Calculated properties

| Compound | System | Theory | Remark | Result |
|---|---|---|---|---|
| amorphous phase of Hf2Si2O5N2 | reaction Hf-O + H2 → Hf-H + H-O of one molecule with one Hf-O bond, at one 2.11 Å bond picked as typical, with the attacked Hf bonded to 4 O and 2 N, and the leaving O to 1 Si and 2 Hf at angles of 97° and 100° to the bond, at the transition state | r2SCAN+rVV10 | a learned potential made the glass; other bonds change too | partial-Hessian imaginary frequency (remaining host atoms fixed) 97 cm^-1; distance of the departing oxygen atom from the attacked hafnium atom 2.93 Å; distance between the attacked Hf and the attacking H of the molecule 2.04 Å; distance of the transferred hydrogen from the incoming molecule's attacking hydrogen 1.21 Å; O(leaving)–H(transferred) distance 1.07 Å |
| amorphous SiCN:H dielectric whose H atomic fraction is 21% (represented by Si46N32C26H28) | reaction Si-H + H2 → Si-H + H2 of one molecule with one Si-H bond, at one 1.49 Å bond picked as typical, with the attacked Si bonded to 1 H, 1 N and 2 C, and the leaving H to 1 Si, at the transition state | r2SCAN+rVV10 | the glass is a bond-switching model; other bonds change too | partial-Hessian imaginary frequency (remaining host atoms fixed) 1435 cm^-1; distance of the departing hydrogen atom from the attacked silicon atom 1.74 Å; distance between the attacked Si and the attacking H of the molecule 1.67 Å; distance of the transferred hydrogen from the incoming molecule's attacking hydrogen 1.11 Å; leaving-H to transferred-H distance 1.03 Å |
| amorphous phase of Al2SiO5 | reaction Al-O + NH3 → Al-NH2 + H-O of one molecule with one Al-O bond, at one 1.72 Å bond picked for a low transition state and for a low product, with the attacked Al bonded to 4 O, and the leaving O to 2 Al at an angle of 169° to the bond, at the transition state | r2SCAN+rVV10 | a learned potential made the glass; other bonds change too; the attacked bond doesn't fully break | partial-Hessian imaginary frequency (remaining host atoms fixed) 84 cm^-1; distance of the departing oxygen atom from the attacked aluminum atom 1.88 Å; distance of the molecule's nitrogen atom from the attacked aluminum atom 2.46 Å; d(N_molecule–H_transferred) 1.83 Å; O(leaving)–H(transferred) distance 1.02 Å |
| amorphous Si40O70 cell representing SiOₓ at x = 1.75 | reaction Si-Si + NH3 → Si-NH2 + H-Si of one molecule with one Si-Si bond, at one 2.37 Å bond picked for a low transition state, with the attacked Si bonded to 3 O and 1 Si, and the leaving Si to 3 O and 1 Si at angles of 107°, 110° and 112° to the bond, at the transition state | r2SCAN+rVV10 | the glass is a bond-switching model | partial-Hessian imaginary frequency (remaining host atoms fixed) 342 cm^-1; Si(attacked)–Si(leaving) distance 3.27 Å; distance of the molecule's nitrogen atom from the attacked silicon atom 1.84 Å; d(N_molecule–H_transferred) 1.10 Å; Si(leaving)–H(transferred) distance 2.14 Å |
| amorphous phase of GeSe2 | reaction Se-Se + H2S → Se-SH + H-Se of one molecule with one Se-Se bond, at one 2.35 Å bond picked as typical, with the attacked Se bonded to 1 Se and 1 Ge, and the leaving Se to 1 Se and 1 Ge at an angle of 94° to the bond, at the transition state | r2SCAN+rVV10 | a learned potential made the glass; the highest of 2 saddles; leaves out any barrier to the bond's final parting; a higher saddle may lie on the way | partial-Hessian imaginary frequency (remaining host atoms fixed) 558 cm^-1; Se(attacked)–Se(leaving) distance 2.35 Å; distance of the molecule's sulfur atom from the attacked selenium atom 3.63 Å; d(S_molecule–H_transferred) 2.36 Å; Se(leaving)–H(transferred) distance 1.54 Å |
| amorphous phase of Zn2SiO4 | reaction Zn-O + CH3OH → Zn-OCH3 + H-O of one molecule with one Zn-O bond, at one 2.05 Å bond picked for a low transition state and for a low product, with the attacked Zn bonded to 4 O, and the leaving O to 1 Si and 2 Zn at angles of 121° and 122° to the bond, at the transition state | r2SCAN+rVV10 | a learned potential made the glass; other bonds change too | partial-Hessian imaginary frequency (remaining host atoms fixed) 105 cm^-1; distance of the departing oxygen atom from the attacked zinc atom 3.35 Å; distance of the molecule's oxygen atom from the attacked zinc atom 3.07 Å; d(O_molecule–H_transferred) 1.25 Å; O(leaving)–H(transferred) distance 1.18 Å |
| amorphous phase of Zr2Al2O7 | reaction Zr-O + NH3 → Zr-NH2 + H-O of one molecule with one Zr-O bond, at one 2.03 Å bond picked for a low transition state and for a low product, with the attacked Zr bonded to 7 O, and the leaving O to 1 Al and 2 Zr at angles of 104° and 129° to the bond, at the transition state | r2SCAN+rVV10 | a learned potential made the glass; other bonds change too; the attacked bond doesn't fully break | partial-Hessian imaginary frequency (remaining host atoms fixed) 566 cm^-1; distance of the departing oxygen atom from the attacked zirconium atom 2.21 Å; distance of the molecule's nitrogen atom from the attacked zirconium atom 2.77 Å; d(N_molecule–H_transferred) 1.56 Å; O(leaving)–H(transferred) distance 1.04 Å |
| amorphous hydrogenated silicon-rich nitride (SiN:H) with 13 atomic percent hydrogen (simulation cell Si52N56H16) | reaction Si-N + HCl → Si-Cl + H-N of one molecule with one Si-N bond, at one 1.78 Å bond picked for a low transition state, with the attacked Si bonded to 3 N and 1 Si, and the leaving N to 3 Si at angles of 103° and 113° to the bond, at the transition state | r2SCAN+rVV10 | the glass is a bond-switching model; the attacked bond doesn't fully break | partial-Hessian imaginary frequency (remaining host atoms fixed) 676 cm^-1; distance of the departing nitrogen atom from the attacked silicon atom 1.84 Å; distance of the molecule's chlorine atom from the attacked silicon atom 3.20 Å; d(Cl_molecule–H_transferred) 1.53 Å; N(leaving)–H(transferred) distance 1.34 Å |
| amorphous phase of TeO2 | reaction Te-O + NH3 → Te-NH2 + H-O of one molecule with one Te-O bond, at one 1.84 Å bond picked for a low transition state, with the attacked Te bonded to 4 O, and the leaving O to 1 Te, at the transition state | r2SCAN+rVV10 | a learned potential made the glass; the attacked bond doesn't fully break | partial-Hessian imaginary frequency (remaining host atoms fixed) 1173 cm^-1; distance of the departing oxygen atom from the attacked tellurium atom 1.95 Å; distance of the molecule's nitrogen atom from the attacked tellurium atom 2.12 Å; d(N_molecule–H_transferred) 1.29 Å; O(leaving)–H(transferred) distance 1.21 Å |
| amorphous phase of Si4O5N2 | reaction Si-N + H2 → Si-H + H-N of one molecule with one Si-N bond, at one 1.71 Å bond picked as typical, with the attacked Si bonded to 1 O and 3 N, and the leaving N to 3 Si at angles of 113° and 119° to the bond, at the transition state | r2SCAN+rVV10 | a learned potential made the glass; the attacked bond doesn't fully break | partial-Hessian imaginary frequency (remaining host atoms fixed) 1370 cm^-1; distance of the departing nitrogen atom from the attacked silicon atom 1.86 Å; distance between the attacked Si and the attacking H of the molecule 1.67 Å; distance of the transferred hydrogen from the incoming molecule's attacking hydrogen 1.15 Å; N(leaving)–H(transferred) distance 1.22 Å |
| amorphous phase of WO3 | reaction W-O + H2S → W-SH + H-O of one molecule with one W-O bond, at one 1.7 Å bond picked for a low transition state, with the attacked W bonded to 4 O, and the leaving O to 1 W, at the transition state | r2SCAN+rVV10 | a learned potential made the glass; other bonds change too; its cells are open ones, with large voids; the attacked bond doesn't fully break | partial-Hessian imaginary frequency (remaining host atoms fixed) 819 cm^-1; distance of the departing oxygen atom from the attacked tungsten atom 1.78 Å; distance of the molecule's sulfur atom from the attacked tungsten atom 3.53 Å; d(S_molecule–H_transferred) 1.65 Å; O(leaving)–H(transferred) distance 1.24 Å |
| amorphous phase of As2Se3 | reaction As-Se + HF → As-F + H-Se of one molecule with one As-Se bond, at one 2.41 Å bond picked as typical, with the attacked As bonded to 3 Se, and the leaving Se to 2 As at an angle of 94° to the bond, at the transition state | r2SCAN+rVV10 | a learned potential made the glass; the highest of 2 saddles | partial-Hessian imaginary frequency (remaining host atoms fixed) 98 cm^-1; distance of the departing selenium atom from the attacked arsenic atom 3.18 Å; distance of the molecule's fluorine atom from the attacked arsenic atom 1.87 Å; d(F_molecule–H_transferred) 2.62 Å; Se(leaving)–H(transferred) distance 1.48 Å |